* cobalt cluster (n = 5) on a monolayer MoSe2 support, most stable cluster geometry obtained, surface reaction not included: r2SCAN+rVV10 (remark: this method missed its lab check; rests on an intact structure that is metastable against reacting with the surface) island binding energy per atom with respect to well-separated adatoms (> 0 if bound) 0.72 eV, detachment energy of one atom to an isolated adatom 1.03 eV, cohesive energy per atom of the adsorbed cluster, including its bonding to the surface, vs. free atoms (positive = bound) 2.71 eV, binding energy relative to separate adsorbed clusters of 3 and 2 atoms (positive if bound) 1.63 eV
* bare tetragonal W2N(001), of the β-Mo2N type, aniline adsorbed, cell footprint 1.46 nm²: r2SCAN+rVV10 (remark: not checked against measurements; the slab has a lower form) molecular E_ads, negative for exothermic adsorption -3.53 eV
* CpH adsorbed on bare RuAl(110), associative (non-dissociative) adsorption at 1.00 nm⁻²: r2SCAN+rVV10 shortest C_ads–Ru_surf bond distance 2.19 Å, largest Δr(C–C) upon adsorption 0.087 Å
* Pd2Si [P-62m], free-standing 0.58 nm diameter [2-1-10] nanowire, 12 atoms per repeat, as Pd8Si4: RPBE on rescaled r2SCAN geometries (remark: partly reconstructed from the ideal cut) computed band gap energy Eg 0.04 eV [measured: undoped Pd2Si (P-62m): band gap = 0 eV (a metal, no gap)]
* a-InGaZnO (In:Ga:Zn = 3:1:2), In atom (bonded to 6 O; 3.23 Å from the defect) at an O vacancy (charge +2; the missing O was bonded to 1 In and 2 Zn; nearest metals Zn at 2.2 Å, In at 2.6 Å, Zn at 2.9 Å, Zn at 3.2 Å and In at 3.2 Å): DFT (r2SCAN) (remark: such values missed their lab check, which had only other elements; a learned potential made the glass) C_Q (e²qQ/h) of ¹¹⁵In 229 MHz, asymmetry ηQ of the quadrupole coupling tensor 0.63
* amorphous indium gallium oxide (In:Ga = 1:2 in atomic ratio) with interstitial hydrogen, mean for O sites in In3Ga1 coordination: DFT (r2SCAN) (remark: a learned potential made the glass; not checked against measurements) ΔE relative to the O-site average, q = +1 0.15 eV
* Si [Fd-3m], Sn on Si's site at the 90° Shockley partial, Burgers vector 1/6⟨112⟩, line along ⟨110⟩, glide plane (111), core structure: glide set, with the single-period reconstruction, one defect per 15.4 Å of line: DFT (r2SCAN) (remark: this method missed its lab check) defect–dislocation interaction energy at defect charge q = 0, with attraction counted as positive 0.48 eV
* adlayer of atomic Si on Si-terminated tetragonal WSi2(112), 1.24 nm² of surface per periodic cell: rev-vdW-DF2 (remark: the surface itself rearranges; lies above a mixture of thinner and denser layers in rev-vdW-DF2) work function at an adsorbate density of 9.6 nm⁻² 4.85 eV, q_Bader per adsorbate (average, 9.6 nm⁻²) 0.05 e
* HfBr4 on mixed F/NH-terminated β-Si3N4(0001), 6.0 F and 6.0 NH per nm², associative (non-dissociative) adsorption at 0.67 nm⁻²: rev-vdW-DF2//r2SCAN+rVV10 (remark: not checked against measurements) adsorbate binding energy Eb (more negative = stronger binding) -0.46 eV
* EtNH2 adsorbed on bare α-Al2O3(0001), associative (non-dissociative) adsorption at 0.73 nm⁻²: r2SCAN+rVV10 adsorbate binding energy Eb (more negative = stronger binding) -2.15 eV
* Re4YSi2 [P42/mnm, No. 136], r2SCAN lattice parameters and atomic positions: r2SCAN + Boltzmann transport with a constant mean free path (remark: this method missed its lab check; the bands' parts of the mean Hall coefficient nearly cancel, so unequal scattering could change even its sign; so anisotropic that a polycrystal's value can lie far from the mean) initial slope dρ_H/dB of the ordinary Hall resistivity for B ∥ a at 295 K (negative if electron-like) 0.482 ×10⁻¹⁰ m³/C, ordinary Hall coefficient R0 in the low-field limit (T = 295 K, H ∥ c, negative for electrons) 0.813 ×10⁻¹⁰ m³/C, ordinary ⟨RH⟩ (295 K, B → 0, orientation average) 0.592 ×10⁻¹⁰ m³/C
* Ru(CH2C(CH)CH2) adspecies on (0001)-oriented Ru: optB88-vdW//rev-vdW-DF2 (remark: the same calculation in rev-vdW-DF2 missed its lab check) E_f [reference phases: Ru(s), CH4(g), H2(g)] 3.97 eV